{"formula": "hydrogen interstitial close to the amorphous SiO2/amorphous InGaZnO4 interface", "case": "amorphous InGaZnO4 layer, 1.0 Å away from interface 1, bonded to 1 oxygen when the charge is +1 and to 2 gallium when it is -1", "xc": "HISS", "remark": "one site in one model; shallow levels aren't counted", "Fermi-level-independent charge state in the band gap of amorphous InGaZnO4 [e]": 1}
{"formula": "Sn_Ga point defect close to the interface of amorphous Al2O3 on amorphous InGaZnO4", "case": "in the amorphous InGaZnO4, 0.6 Å away from interface 1", "xc": "HISS", "remark": "one site in one model; shallow levels aren't counted", "Fermi-level-independent charge state in the band gap of amorphous InGaZnO4 [e]": 1}
{"formula": "near-interfacial V_O defect with one F atom added, a-HfO2 on a-InGaZnO4", "case": "in the amorphous HfO2, 5.7 Å away from interface 1", "xc": "DFT (r2SCAN)", "remark": "one site in one model; shallow levels aren't counted", "Fermi-level-independent charge state in the band gap of amorphous InGaZnO4 [e]": 1}